Computed values

We ran r2SCAN ΔSCF on the cadmium–beryllium complex (Cd_Ga–Be_i) in wurtzite gallium(III) nitride [P63mc] (charge +1, atom: Be with 3 N at 1.60 to 1.67 Å and 5 Ga at 2.22 to 2.55 Å, part of the defect) (remark: such values missed their lab check, which had only other elements; functionals differ on Be's initial-state shifts) and found that its initial-state contribution to the Be 1s core-level shift relative to substitutional Be on the Ga site in charge state -1 is 1.95 eV and its final-state component of the Be 1s CLS (vs. Be_Ga with q = -1) is 0.01 eV.
When an O atom (bonded to 4 In; 3.28 Å from the defect) at interstitial H (charge -1; as a hydroxyl; nearest metals In at 2.6 Å, In at 2.7 Å, In at 3.2 Å, In at 3.2 Å and In at 3.4 Å) in In-Zn-O in the amorphous phase (In:Zn at. ratio 1:1) is calculated with HSE06 on r2SCAN geometries (remark: such values missed their lab check; a learned potential made the glass; it may ionize in a larger cell; metals trap two of the electrons, and in HSE06 such forms are almost never as stable as charge +1), the ¹⁷O quadrupole coupling C_Q (eQV_zz/h) is -2.38 MHz.
We ran RPBE//r2SCAN+rVV10 on the reaction Si2H6(g) → Si2H5* + H* (dissociative adsorption; Si2H5 goes to the Ge atom and H to the Si atom) at the two atoms of one dimer (bare Si and bare Ge) on Si0.5Ge0.5 (001) 2x1, clean, fully strained to Si, in-plane strain −2.0% (2.36 nm² cell) (remark: r2SCAN+rVV10 missed its lab check on barriers; one random arrangement of the alloy) and found that its barrier height referenced to the adsorbed state is 0.33 eV, its energy of the transition state above the separated reactants is 0.42 eV, its ΔE‡_rev is 1.51 eV and its overall activation energy, largest rise from any state to a later one is 0.42 eV.
We ran PBEsol on diffusion of the interstitial C along the coincidence interface of RuAl(110) with N-terminated TiN(111) (matched at 13:21 surface cells, rotated by 11.3°, TiN strained by 1.7% and -1.2%) (remark: the same calculation in r2SCAN missed its lab check; an idealized interface) and found that its defect segregation energy with respect to bulk RuAl (negative = bound) is -0.33 eV.
We ran harmonic transition-state theory on optB88-vdW//rev-vdW-DF2 on the reaction Ni(tmeda)(C2H5)Cl* + H* → Ni(tmeda)Cl* + C2H6* on Al-terminated NiAl(100) (tmeda: tetramethylethylenediamine) (remark: the same calculation in rev-vdW-DF2 missed its lab check on barriers; an earlier saddle may be higher) and found that its lg(k_rev/s⁻¹) at 300 °C, site-normalised, unit coverages is -4.1.
When the reaction CoCp(CO)2 → Co(C5H5)(CO)* + CO (neutral ligand's displacement) on β-Si3N4(0001) with mixed NH2 (6.0 per nm²) and NH (6.0 per nm²) termination (1.50 nm² cell) is calculated with RPBE//r2SCAN+rVV10 (remark: not checked against measurements), the ΔE_ads before reaction (negative if bound) is 0.24 eV, the E_rxn (separated products vs. separated reactants) is 1.75 eV, the reaction energy ΔE, separated reactants → adsorbed products (before desorption) is 1.86 eV and the E_des of the gaseous product is -0.11 eV.
When Ge on Ga's site next to N on O's site in β-Ga2O3 [C2/m] (in its lowest form at each charge) is calculated with HSE06 (remark: its two charges lie on unlike sites or axes; not checked against measurements), the transition level ε(+1/0) measured from the VBM is 1.77 eV, the pressure coefficient of ε(+1/0) − EV is 0 meV/GPa and the d[EC − ε(+1/0)]/dP is 46 meV/GPa.
When the transition state in the aqueous oxidation of the Si-H bond of SiH(GeH3)2-H (a cluster model of SiGe) by H2SO5 (3 further explicit waters, etchant at 1 mol/L, its parts already together, one-step oxidation; at this point: Si-O forms, H-O forms, Si-H breaks, O-O breaks and H transfer) is calculated with ωB97M-V/SMD//B3LYP-D4 (remark: probably too high, as this functional overestimates saddles with a long O-O bond), the Wiberg bond order (WBO) of the silicon–hydrogen bond to the leaving group is 0.65, the intrinsic atomic orbital partial charge on the central silicon atom is 0.32 e, the leaving-hydrogen IAO charge is -0.01 e and the Wiberg bond order of the Si–O bond being formed is 0.11.
We ran r2SCAN on C on Ga's site with added H near the interface of Si3N4 on the polar faces of GaN (5.7 Å into the GaN from interface 1, the Ga face, (0001), of GaN against Si3N4) (remark: one site in one model; the passivant doesn't stay bonded at the defect; this method missed its lab check) and found that its N–H interatomic distance, q = +2 is 1.009 Å, its nitrogen–hydrogen harmonic stretching wavenumber, charge state +2 is 3574 cm-1, its anharmonically corrected N-H stretching frequency, q = +2 is 3417 cm-1, its harmonic N-D stretch wavenumber at charge state +2 is 2612 cm-1 and its anharmonic N-D stretch wavenumber at charge state +2 is 2527 cm-1.
When a 6-layer stack of BN in Ab Ca Ab Bc Ca Ab stacking (sites lettered from the bottom, anions in capitals) is calculated with rev-vdW-DF2 with spin-orbit coupling (remark: not checked against measurements), the vacuum-aligned VBM (upper-side vacuum as zero, at 0.98 of the Γ-to-K path) is -5.527 eV, the fraction of the VBM probability density in layer 1 from the bottom is 5 %, the fraction of the VBM probability density in layer 2 from the bottom is 93 %, the fraction of the VBM probability density in layer 3 from the bottom is 2 %, the fraction of the VBM probability density in layer 4 from the bottom is 0.00 % and the fraction of the VBM probability density in layer 5 from the bottom is 0.00 %.
When the calcium–fluorine complex (Ca_Hf–F_O) in monoclinic hafnium dioxide (charge 0, spin 1/2, on the O site with 3 Hf at a mean 2.08 Å, about C1 symmetry, nucleus: Hf with 7 O at 2.04 to 2.26 Å, 4.01 Å from the atom with the most spin) is calculated with r2SCAN on HSE06 geometries (remark: this charge is never the stable one), the Voronoi atomic spin population ρ is 0.006 electrons.
When the reaction W(C6H6)2(g) + 12 O3(g) → W(s) + C6H6(g) + 6 CO2(g) + 3 H2(g) + 12 O2(g) is calculated with ωB97M-V with measured sublimation enthalpies (remark: this method missed its lab check), the reaction enthalpy at 298 K is -50.26 eV.
We ran r2SCAN on an O atom (neighbours Ga at 1.80 Å (which has 4 O), Ga at 1.92 Å (4 O), In at 2.22 Å (6 O); 3.12 Å from the defect) at an O vacancy (charge 0; the missing O was bonded to 3 Ga; nearest metals Ga at 1.5 Å, Ga at 1.6 Å, Ga at 2.6 Å, In at 3.1 Å and Ga at 3.4 Å) in In-Ga-O in the amorphous phase (In:Ga at. ratio 1:2) (remark: not checked against measurements; a learned potential made the glass; with the core hole its sign may differ) and found that its initial-state ΔBE(O 1s) vs. the O mean in the defect-free film is -0.08 eV and its defect-induced initial-state shift in the O 1s binding energy of the same atom is -0.54 eV.
When rhodium incorporated on the magnesium sublattice (Rh_Mg) in ordered Mg0.5Zn0.5Se [P-4m2] (an ordered alloy) is calculated with DD-RSH-CAM, the emission FWHM at 300 K for hole capture in charge state -1 is 0.36 eV.
When gaseous Mg(SiMe3)Cl (name: chloro(trimethylsilyl)magnesium) is calculated with ωB97X-D3(BJ), the Hirshfeld atomic charge of Mg is 0.53 e, the Hirshfeld partial charge on SiMe3 is -0.14 e and the Hirshfeld atomic charge of Cl is -0.39 e.
When C on Si's site next to a vacancy of Si in 4H-SiC [P63mc] (on the hexagonal site of Si and the quasi-cubic site of Si, net spin 3 μB at charge -1 and 2 μB at charge -2) is calculated with HSE06 (remark: the spin is unsure), the ΔQ (-1/-2) is 0.69 amu^½ Å and the maximum ionic displacement between the -1 and -2 charge states is 0.05 Å.